Simulation summary

Compound & Space group & Method & Result \\
\hline
Ni$_2$FeSe$_4$ & C2/m, #12 & r2SCAN meta-GGA & rms displacement at 298 K (Ni, a) 0.096 Å; rms displacement at 298 K (Ni, b) 0.085 Å; rms displacement at 298 K (Ni, c) 0.083 Å; rms displacement at 298 K (Fe, a) 0.100 Å; rms displacement at 298 K (Fe, b) 0.113 Å; rms displacement at 298 K (Fe, c) 0.110 Å \\
Ni3(PO4)2·8H2O & C2/m & r²SCAN+U+rVV10 & rms displacement at 298 K (P, a) 0.069 Å; rms displacement at 298 K (P, b) 0.082 Å; rms displacement at 298 K (P, c) 0.067 Å; rms displacement at 298 K (O, a) 0.101 Å; rms displacement at 298 K (O, b) 0.100 Å; rms displacement at 298 K (O, c) 0.093 Å \\
Sr$_2$LaF$_8$ & Immm, #71 & r2SCAN meta-GGA & rms displacement at 298 K (F, a) 0.125 Å; rms displacement at 298 K (F, b) 0.111 Å; rms displacement at 298 K (F, c) 0.116 Å \\
BiNiSbO$_6$ & P4$_2$nm, #102 & r²SCAN+U & rms displacement at 298 K (O, c) 0.066 Å; rms displacement at 298 K (O, perpendicular to c) 0.088 Å \\
MnInCr$_2$O$_6$ & P1, #1 & r²SCAN+U & rms displacement at 298 K (Cr, a) 0.054 Å; rms displacement at 298 K (Cr, b) 0.055 Å; rms displacement at 298 K (Cr, c) 0.056 Å; rms displacement at 298 K (O, a) 0.068 Å; rms displacement at 298 K (O, b) 0.067 Å; rms displacement at 298 K (O, c) 0.070 Å \\
MgCd$_3$O$_4$ & Cmmm, #65 & r2SCAN meta-GGA & rms displacement at 298 K (O, a) 0.085 Å; rms displacement at 298 K (O, b) 0.086 Å; rms displacement at 298 K (O, c) 0.086 Å \\
tetragonal AgGaS$_2$ & - & r2SCAN meta-GGA & rms displacement at 298 K (Ag, c) 0.176 Å; rms displacement at 298 K (Ag, perpendicular to c) 0.162 Å; rms displacement at 298 K (Ga, c) 0.105 Å; rms displacement at 298 K (Ga, perpendicular to c) 0.104 Å; rms displacement at 298 K (S, c) 0.121 Å; rms displacement at 298 K (S, perpendicular to c) 0.108 Å \\
Ce$_2$N$_2$Se & P$\bar{3}$m1, #164 & r2SCAN meta-GGA & rms displacement at 298 K (Ce, c) 0.063 Å; rms displacement at 298 K (Ce, perpendicular to c) 0.065 Å; rms displacement at 298 K (N, c) 0.079 Å; rms displacement at 298 K (N, perpendicular to c) 0.085 Å; rms displacement at 298 K (Se, c) 0.075 Å; rms displacement at 298 K (Se, perpendicular to c) 0.083 Å \\
Cs$_2$CoCl$_4$ & Pnma, #62 & r²SCAN+U+rVV10 & rms displacement at 298 K (Cl, a) 0.177 Å; rms displacement at 298 K (Cl, b) 0.198 Å; rms displacement at 298 K (Cl, c) 0.210 Å \\
Fe$_2$InSnO$_6$ & P1, #1 & r²SCAN+U & rms displacement at 298 K (Fe, a) 0.067 Å; rms displacement at 298 K (Fe, b) 0.068 Å; rms displacement at 298 K (Fe, c) 0.074 Å; rms displacement at 298 K (In, a) 0.062 Å; rms displacement at 298 K (In, b) 0.062 Å; rms displacement at 298 K (In, c) 0.071 Å \\
BiCrSnO$_6$ & P4$_2$nm, #102 & r²SCAN+U & rms displacement at 298 K (O, c) 0.064 Å; rms displacement at 298 K (O, perpendicular to c) 0.084 Å \\
AgF$_3$ & Pnma, #62 & r2SCAN meta-GGA & rms displacement at 298 K (Ag, a) 0.085 Å; rms displacement at 298 K (Ag, b) 0.088 Å; rms displacement at 298 K (Ag, c) 0.087 Å; rms displacement at 298 K (F, a) 0.144 Å; rms displacement at 298 K (F, b) 0.142 Å; rms displacement at 298 K (F, c) 0.139 Å \\
In(TeO$_3$)F & P2$_1$/c, #14 & r²SCAN+rVV10 & rms displacement at 298 K (In, a) 0.099 Å; rms displacement at 298 K (In, b) 0.080 Å; rms displacement at 298 K (In, c) 0.083 Å; rms displacement at 298 K (Te, a) 0.091 Å; rms displacement at 298 K (Te, b) 0.083 Å; rms displacement at 298 K (Te, c) 0.086 Å \\
Ca$_5$Si$_2$N$_6$ & C2/m, #12 & r2SCAN meta-GGA & rms displacement at 298 K (Ca, a) 0.097 Å; rms displacement at 298 K (Ca, b) 0.099 Å; rms displacement at 298 K (Ca, c) 0.088 Å; rms displacement at 298 K (Si, a) 0.067 Å; rms displacement at 298 K (Si, b) 0.070 Å; rms displacement at 298 K (Si, c) 0.066 Å \\
SrFeP$_2$O$_7$ & P2$_1$/c, #14 & r²SCAN+U & rms displacement at 298 K (Sr, a) 0.081 Å; rms displacement at 298 K (Sr, b) 0.089 Å; rms displacement at 298 K (Sr, c) 0.097 Å; rms displacement at 298 K (Fe, a) 0.085 Å; rms displacement at 298 K (Fe, b) 0.080 Å; rms displacement at 298 K (Fe, c) 0.097 Å \\
MgAl(HPO$_4$)(PO$_4$)·2H$_2$O & P2$_1$, #4 & r2SCAN meta-GGA & rms displacement at 298 K (Mg, a) 0.090 Å; rms displacement at 298 K (Mg, b) 0.088 Å; rms displacement at 298 K (Mg, c) 0.087 Å; rms displacement at 298 K (Al, a) 0.082 Å; rms displacement at 298 K (Al, b) 0.083 Å; rms displacement at 298 K (Al, c) 0.080 Å \\
orthorhombic Ba$_2$YCu$_3$O$_7$ & - & r2SCAN meta-GGA & rms displacement at 298 K (Cu, a) 0.067 Å; rms displacement at 298 K (Cu, b) 0.062 Å; rms displacement at 298 K (Cu, c) 0.087 Å; rms displacement at 298 K (O, a) 0.096 Å; rms displacement at 298 K (O, b) 0.081 Å; rms displacement at 298 K (O, c) 0.099 Å \\
Ba$_2$CaBi$_2$ & Cmc2$_1$, #36 & r²SCAN+rVV10 & rms displacement at 298 K (Bi, a) 0.111 Å; rms displacement at 298 K (Bi, b) 0.127 Å; rms displacement at 298 K (Bi, c) 0.147 Å \\
rhombohedral B4C & R-3m & r2SCAN meta-GGA & rms displacement at 298 K (B, c) 0.056 Å; rms displacement at 298 K (B, perpendicular to c) 0.056 Å; rms displacement at 298 K (C, c) 0.054 Å; rms displacement at 298 K (C, perpendicular to c) 0.058 Å \\
Na$_2$Ni(SeO$_4$)$_2$·2H$_2$O & P$\bar{1}$, #2 & r²SCAN+U & rms displacement at 298 K (O, a) 0.112 Å; rms displacement at 298 K (O, b) 0.115 Å; rms displacement at 298 K (O, c) 0.114 Å \\
RuB & Immm, #71 & r2SCAN meta-GGA & rms displacement at 298 K (Ru, a) 0.052 Å; rms displacement at 298 K (Ru, b) 0.048 Å; rms displacement at 298 K (Ru, c) 0.045 Å; rms displacement at 298 K (B, a) 0.073 Å; rms displacement at 298 K (B, b) 0.061 Å; rms displacement at 298 K (B, c) 0.065 Å \\
Ag$_2$InBSe$_4$ & I$\bar{4}$, #82 & r2SCAN meta-GGA & rms displacement at 298 K (Se, c) 0.138 Å; rms displacement at 298 K (Se, perpendicular to c) 0.118 Å \\
Sr$_5$B$_4$TeO$_{14}$ & P4/mnc, #128 & r2SCAN meta-GGA & rms displacement at 298 K (O, c) 0.121 Å; rms displacement at 298 K (O, perpendicular to c) 0.116 Å \\
UO$_2$(O$_2$)·4H$_2$O & C2/c, #15 & r²SCAN+rVV10 & rms displacement at 298 K (U, a) 0.099 Å; rms displacement at 298 K (U, b) 0.133 Å; rms displacement at 298 K (U, c) 0.079 Å; rms displacement at 298 K (O, a) 0.126 Å; rms displacement at 298 K (O, b) 0.179 Å; rms displacement at 298 K (O, c) 0.124 Å \\
kesterite Ag$_2$ZnSnTe$_4$ & - & r²SCAN+rVV10 & rms displacement at 298 K (Ag, c) 0.178 Å; rms displacement at 298 K (Ag, perpendicular to c) 0.179 Å; rms displacement at 298 K (Zn, c) 0.141 Å; rms displacement at 298 K (Zn, perpendicular to c) 0.148 Å; rms displacement at 298 K (Sn, c) 0.116 Å; rms displacement at 298 K (Sn, perpendicular to c) 0.123 Å \\
Ba$_2$GdCl$_7$ & P2$_1$/c, #14 & r²SCAN+rVV10 & rms displacement at 298 K (Ba, a) 0.136 Å; rms displacement at 298 K (Ba, b) 0.114 Å; rms displacement at 298 K (Ba, c) 0.112 Å; rms displacement at 298 K (Gd, a) 0.110 Å; rms displacement at 298 K (Gd, b) 0.101 Å; rms displacement at 298 K (Gd, c) 0.103 Å \\
GaRuO$_4$ & P2$_1$/c, #14 & r2SCAN meta-GGA & rms displacement at 298 K (Ga, a) 0.063 Å; rms displacement at 298 K (Ga, b) 0.069 Å; rms displacement at 298 K (Ga, c) 0.065 Å; rms displacement at 298 K (Ru, a) 0.051 Å; rms displacement at 298 K (Ru, b) 0.052 Å; rms displacement at 298 K (Ru, c) 0.050 Å \\
Sr6Co5O15 & C2 & r²SCAN+U & rms displacement at 298 K (O, a) 0.084 Å; rms displacement at 298 K (O, b) 0.089 Å; rms displacement at 298 K (O, c) 0.086 Å \\
YRh$_2$PtB & P4/mmm, #123 & r2SCAN meta-GGA & rms displacement at 298 K (Y, c) 0.076 Å; rms displacement at 298 K (Y, perpendicular to c) 0.071 Å; rms displacement at 298 K (Rh, c) 0.079 Å; rms displacement at 298 K (Rh, perpendicular to c) 0.068 Å; rms displacement at 298 K (Pt, c) 0.059 Å; rms displacement at 298 K (Pt, perpendicular to c) 0.083 Å \\
PrEr$_3$S$_6$ & P2$_1$/m, #11 & r2SCAN meta-GGA & rms displacement at 298 K (Pr, a) 0.082 Å; rms displacement at 298 K (Pr, b) 0.074 Å; rms displacement at 298 K (Pr, c) 0.083 Å; rms displacement at 298 K (Er, a) 0.088 Å; rms displacement at 298 K (Er, b) 0.081 Å; rms displacement at 298 K (Er, c) 0.083 Å \\
Ca$_2$Mn(PO$_4$)$_2$·2H$_2$O & P$\bar{1}$, #2 & r²SCAN+U & rms displacement at 298 K (H, a) 0.149 Å; rms displacement at 298 K (H, b) 0.163 Å; rms displacement at 298 K (H, c) 0.142 Å; rms displacement at 298 K (P, a) 0.069 Å; rms displacement at 298 K (P, b) 0.076 Å; rms displacement at 298 K (P, c) 0.071 Å \\
K$_2$Fe(SO$_4$)$_2$·2H$_2$O & P$\bar{1}$, #2 & r²SCAN+U & rms displacement at 298 K (O, a) 0.125 Å; rms displacement at 298 K (O, b) 0.137 Å; rms displacement at 298 K (O, c) 0.143 Å \\